Computed values

Task: estimate the r2SCAN+rVV10 result for bis(ethylcyclopentadienyl)manganese adsorbed on pristine TiN(100) (A = 1.16 nm² per cell) (remark: not checked against measurements; crowded by its periodic images; the adsorbed molecule has a nearly broken bond; the gas's spin state is unsure).
Answer: molecular adsorption energy (negative if bound) -1.82 eV

Q: What does transition-state theory on optB88-vdW//r2SCAN+rVV10 give for the reaction O-H* + HfCl4 → O-HfCl3* + HCl at a full inhibitor layer of isopropanol (bound by iPrOH + OH* → C3H7O* + H2O; 5.0 per nm²) on amorphous HfO2 with 6.7 OH per nm² (1.19 nm² cell, gas at 10 Pa) (remark: not checked against measurements; from a constrained structure, not a true saddle; one patch of a glass that a learned potential made; with estimated vibrations)?
A: The log10 of the rate constant from the adsorbed state in s⁻¹ at 250 °C is -10.9.

Q: What does RPBE//r2SCAN+rVV10 give for H2 adsorbed on a full inhibitor layer of 2,2,6,6-tetramethyl-3,5-heptanedione (enol) (bound by Hthd → C11H19O2* + ½ H2; 1.9 per nm²) on clean ruthenium (0001) surface (A = 1.57 nm² per cell) (remark: r2SCAN+rVV10 missed its lab check on layers' densities and losses)?
A: The molecular adsorption energy (negative if bound) is -0.12 eV.

Task: estimate the transition-state theory on rev-vdW-DF2//r2SCAN+rVV10 result for bis(1-dimethylamino-2-propoxo)nickel adsorbed on a full inhibitor layer of (dimethylamino)trimethylsilane (bound by SiMe3(NMe2) + H* → SiC3H9* + C2H7N; 2.8 per nm²), less one molecule per cell, on amorphous SiO2 with 4.1 OH per nm² (1.45 nm² cell, gas at 10 Pa) (remark: not checked against measurements; one patch of a glass that a learned potential made; the slab has a lower form; with estimated vibrations).
Answer: log₁₀ of the equilibrium fractional surface coverage of the undissociated molecule at 250 °C, reactions excluded -8.3

Task: estimate the r2SCAN+rVV10 result for triethylaluminium adsorbed on a full inhibitor layer of butanethiol (bound by BuSH → C4H9S* + ½ H2; 6.1 per nm²), less one molecule per cell, on bare Cu(111) (1.48 nm² cell) (remark: not checked against measurements).
Answer: molecular adsorption energy (negative if bound) -0.70 eV

Q: What does transition-state theory on rev-vdW-DF2//r2SCAN+rVV10 give for the reaction [C4H9S]* + MoO2(acac)2 → acac* + [C4H9S]MoO2(acac) (MoO2(acac)2 = bis(acetylacetonato)dioxomolybdenum) at a full inhibitor layer of butanethiol (bound by BuSH → C4H9S* + ½ H2; 6.1 per nm²) on clean tungsten (110) surface (1.48 nm² surface unit cell, gas-phase pressure of 10 Pa) (remark: not checked against measurements; from a constrained structure, not a true saddle; its electronic state is in doubt; the final products' energy is unknown; with estimated vibrations)?
A: The log10(r_net / s⁻¹) per site at 150 °C, competing reactions neglected is -98.9, the log10(r_net / s⁻¹) per site at 250 °C, competing reactions neglected is -81.2 and the log10(r_net / s⁻¹) per site at 350 °C, competing reactions neglected is -69.1.

Q: What does transition-state theory on optB88-vdW//r2SCAN+rVV10 give for the reaction [C4H9O3P]H* + MoCl5 → [C4H9O3P]MoCl4* + HCl at a full inhibitor layer of butylphosphonic acid (bound by BuPO3H2 → PC4H10O3* + ½ H2; 5.4 per nm²), less one molecule per cell, on clean cobalt (0001) surface (1.47 nm² surface unit cell, gas-phase pressure of 10 Pa) (remark: not checked against measurements; an upper limit; each molecule is taken to wait as the bound ion; from a constrained structure, not a true saddle; its electronic state is in doubt; the top may be a constrained point on the way into the layer; with estimated vibrations)?
A: The decadic logarithm of the reverse reaction rate constant, k in s⁻¹, at 400 °C is 7.3.